{"formula": "tetragonal Ge3 Ta5", "sg": "#140", "xc": "GGA-PBEsol", "atomic volume [Å³/atom]": 16.4}
{"formula": "cubic Co1 O6 Ti1 Y2", "sg": "#225", "xc": "SevenNet-l3i5 (machine-learned potential)", "lowest optical phonon frequency at Γ (imaginary shown as negative) [cm⁻¹]": -320.3}
{"formula": "triclinic O2 Si1", "sg": "#1", "case": "+1% (001) biaxial strain", "xc": "DFT-LDA", "remark": "doubtful", "hole effective mass mh* harmonically averaged over directions [m₀]": 4.693}
{"formula": "Li7TaO6", "sg": "R3", "xc": "HSE06@PBE", "computed bandgap [eV]": 6.46}
{"formula": "CdIn2Se4", "sg": "P-42m", "xc": "GGA-PBEsol", "lowest optical phonon frequency at Γ (imaginary shown as negative) [cm⁻¹]": 50.66}
{"formula": "orthorhombic Ag2 Cu7 Ni1 Pt2", "sg": "#47", "case": "pressure: 8 GPa", "xc": "GGA-PBEsol", "cell length a [Å]": 3.561, "unit-cell parameter b [Å]": 3.746, "unit-cell edge length c [Å]": 11.06, "mass per unit volume [g cm⁻³]": 12.49, "average nearest-neighbor distance [Å]": 2.526, "min. Ag–1NN distance [Å]": 2.539}
{"formula": "tetragonal Bi1 Ge2 Li1 O6", "sg": "#123", "case": "pressure: 3 GPa", "xc": "GGA-PBE", "remark": "without LO-TO splitting", "maximum zone-center phonon frequency (no LO-TO splitting) [cm⁻¹]": 846}
{"formula": "TiCSi2O8", "sg": "C2", "xc": "r²SCAN", "hole effective mass mh* harmonically averaged over directions [m₀]": 2.872}
{"formula": "monoclinic Cu1 Ta1", "sg": "#12", "case": "uniaxial strain ∥ [100]: -0.5%", "xc": "ADP (force field)", "remark": "doubtful: it relaxed to a cell whose proportions differ from the given one's by over 8%", "E_strained − E_unstrained [meV/atom]": 0.126, "σ_uniaxial (tensile > 0) [GPa]": -0.457}
{"formula": "Mo2S3Se", "sg": "P3m1", "case": "-3% uniaxial strain along [0001], other dimensions held", "xc": "PBE0@PBE", "computed Eg (direct) [eV]": 2.449}
{"formula": "Fe3Ni3AlSb", "sg": "Amm2", "case": "+1.5% biaxial strain in the (001) plane", "xc": "GGA-PBEsol", "net magnetic moment μ [μ_B/atom]": 0.81}
{"formula": "tetragonal Al4 P1 Sb3", "sg": "#115", "case": "shear strain of +1.5% between the [001] and [110] directions", "xc": "GGA-PBEsol", "computed Eg (direct) [eV]": 0.701}